{"compound": "clean (110) surface of GaSb", "system": "neutral Al atom on Ga's site, surface supercell of 1.58 nm²", "method": "r2SCAN+rVV10", "average Al–host bond length in the topmost atomic layer [Å]": 2.64, "mean Al–host bond length with Al one atomic layer below the topmost layer [Å]": 2.68, "average Al–host bond length for Al in the third atomic layer [Å]": 2.66, "average Al–host bond length in the fourth layer [Å]": 2.66, "mean Al-host bond distance (Al in the 6th atomic layer) [Å]": 2.66}